Within transition-state theory on optB88-vdW//r2SCAN+rVV10, the reaction Ru(tmm)(CO)3 → Ru(tmm)(CO)2* + CO* (and then CO leaves to the gas; Ru(tmm)(CO)3 = tricarbonyl(trimethylenemethane)ruthenium) on non-crystalline RuO2 skin on Ru(0001) carrying 3.8 OH groups per nm² (native oxide of ruthenium, modelled) (1.57 nm² cell, gas at 10 Pa) (remark: r2SCAN+rVV10 missed its lab check on sticking probabilities; includes a change of the surface's moments; its electronic state is in doubt; one patch of a glass that a learned potential made; the adsorbed molecule has a nearly broken bond) is found to have a log10 of the rate constant of the reaction from the adsorbed state in s⁻¹ (250 °C) of 4.3.

an O vacancy with added NH near the a-Al2O3/a-InGaZn4O7 interface (0.2 Å into the amorphous Al2O3 from interface 1) was studied in HSE06 (remark: one site in one model; a metastable level; the glass itself may hold the carrier; the passivant doesn't stay bonded at the defect; this method missed its lab check), where its transition level above valence band of amorphous InGaZn4O7 (+2/+1) equals 0.98 eV, its transition level above valence band of amorphous InGaZn4O7 (+1/0) equals 0.85 eV and its transition level above valence band of amorphous InGaZn4O7 (-1/-2) equals 2.08 eV.

Within r2SCAN + T-matrix and Boltzmann transport, the point defect Sc_Ga in wurtzite gallium nitride (space group P6_3mc, hexagonal) (neutral, 1e20 defects/cm³, averaged over directions) (remark: this method missed its lab check) is found to have a lattice thermal conductivity at 300 K (free paths limited by boundaries to 20 nm) of 19.6 W/(m K), a lattice thermal conductivity at 300 K (free paths limited by boundaries to 100 nm) of 51.0 W/(m K) and a lattice thermal conductivity at 300 K (free paths limited by boundaries to 1000 nm) of 106 W/(m K).

Within a collision-limit estimate on PBE0-D3(BJ), the gas-phase reaction NiMe2(tmeda) → NiMe2 + tmeda (tmeda: tetramethylethylenediamine) (remark: not checked against measurements; a ground state's spin is unsure) is found to have a log10 of an upper bound on the high-pressure rate constant in s⁻¹ (200 °C) of 3.5, a log10 of an upper bound on the high-pressure rate constant in s⁻¹ (300 °C) of 6.5 and a log10 of an upper bound on the high-pressure rate constant in s⁻¹ (400 °C) of 8.6.

Cl loss from adsorbed MoO2(NH2)Cl2 to give MoO2(NH2)Cl* and Cl* on β-Mo2N(001) with Mo/N termination was studied in r2SCAN+rVV10//rev-vdW-DF2 (remark: this method puts whole depositions too far uphill), where its reaction energy (each species adsorbed separately) equals -1.19 eV.

Within rev-vdW-DF2//r2SCAN+rVV10, the reaction 1/2 O2(g) → O(surface) on O-covered Al(110) at a coverage of 13.3 O atoms/nm², starting from the clean surface (0.90 nm² cell) (remark: r2SCAN+rVV10 missed its lab check; a rebuilt layer, which a real surface needn't reach) is found to have a mean reaction energy (from zero up to this coverage) of -4.78 eV and a mean reaction energy (from 8.9 per nm² up to this coverage) of -5.05 eV.

an unsupported 6-cation-layer (001) slab cleaved from ferroelectric o-Hf0.5Zr0.5O2 (Pca21) (polar axis c, Hf and Zr in alternate planes, with 1 × (O²⁻ added on the positive face and O²⁻ taken off on the negative face) per 26 Å² cell, faces named by its polarization as cut) was studied in r2SCAN+rVV10 (remark: not checked against measurements; the film left that phase as it relaxed, and what it became depends on the search), where its spacing between cation layers 1 and 2 (counted from the polarization's positive face) equals 2.639 Å, its spacing between cation layers 2 and 3 (counted from the polarization's positive face) equals 2.640 Å, its spacing between cation layers 3 and 4 (counted from the polarization's positive face) equals 2.620 Å, its spacing between cation layers 4 and 5 (counted from the polarization's positive face) equals 2.640 Å and its spacing between cation layers 5 and 6 (counted from the polarization's positive face) equals 2.638 Å.

Within PBEsol + Landauer transport, the Σ7(321)[-111] symmetric tilt GB of CsCl-type RuAl with Cl replacing Al (1.0 solute atoms per nm²) (remark: the same calculation in r2SCAN missed its lab check on pure metals' clean boundaries; may not be converged) is found to have a specific resistance added to the clean boundary's of 0.11 fΩ m², a specific resistance of 1.18 fΩ m², a mean electron reflection probability of 61.8 % and a Landauer conductance per area of 0.5229 ×10¹⁵ S/m².

the gas-phase dissociation Rh(OMe)⁻ → Rh⁻ + OCH3 was studied in ωB97M-V//ωB97X-D3(BJ) (remark: not checked against measurements; a ground state's spin is unsure; spin-contaminated; an atom's spin-orbit lowering may be too small), where its dissociation energy at 0 K equals 2.61 eV.

lanthanum-doped tetragonal HfO2 (P42/nmc) with a dopant cation fraction of 6.25%, compensating oxygen vacancies at a site fraction of 1.56% and the dopants filling neighboring cation planes one by one along the polar phase's c direction (stress-free, Hf30La2O63 cell) was studied in PBEsol (remark: not checked against measurements; the tetragonal cell is distorted, and is tetragonal only on average), where its shortest edge of the pseudocubic cell equals 5.095 Å, its middle edge of the pseudocubic cell equals 5.104 Å and its longest edge of the pseudocubic cell equals 5.152 Å.

the gas-phase dissociative electron attachment e⁻ + Mo(CO) → Mo⁻ + CO was studied in r2SCAN-D4//ωB97X-D3(BJ) (remark: not checked against measurements), where its thermochemical threshold energy at 0 K equals 0.32 eV.

Within PBE0-D3(BJ), the gas-phase reaction cyclo[C(CO)CHCHCHCH] → cyclo[CCHCHCHCH] + CO (remark: not checked against measurements) is found to have a reaction enthalpy at 298 K of 347.3 kJ/mol and a reaction entropy at 298 K and 1 bar of 161 J/(mol K).

wurtzite Al0.75Sc0.25N with Y on 16.7% of the cation sites ((0001) film at +1% biaxial strain, one quasi-random Al28Sc12Y8N48 cell) was studied in PBEsol (remark: not checked against measurements), where its lattice constant a equals 3.392 Å and its lattice constant c equals 4.950 Å.

Within LAK on r2SCAN geometries, an O atom (bonded to 3 In and 1 Zn; 2.75 Å from the defect) at interstitial H (charge -1; as H on metal; nearest metals Zn at 1.6 Å, Ga at 1.8 Å, In at 3.0 Å, In at 3.2 Å and Zn at 3.3 Å) in amorphous In-Ga-Zn-O (In:Ga:Zn = 2:1:1) (remark: such values missed their lab check; a learned potential made the glass; usually not the lowest form at this charge) is found to have a quadrupole coupling C_Q of ¹⁷O of 3.55 MHz.

Within r2SCAN-D4//ωB97X-D3(BJ), CCl2Br → CClBr + Cl (gas phase) (remark: not checked against measurements) is found to have a bond dissociation energy at 0 K of 3.09 eV.

Within r2SCAN+rVV10, a surface Mo atom (bonded to O and 10 Mo, and to S of the adsorbate; 1.1 Å below the adsorbate-free surface's top heavy atom) beside reacted EtSH (split into C2H5S (on Mo) and H (on Mo)) on Mo(110) slab with a p(2×1) array of O adatoms in threefold-coordinated hollows (½ monolayer) (coverage 0.89 per nm²) (remark: other products may be lower) is found to have a bond length Mo-O of 2.08 Å, a shortest bond length Mo-Mo of 2.65 Å, a longest bond length Mo-Mo of 3.18 Å and a bond length Mo-S (to the adsorbate) of 2.38 Å.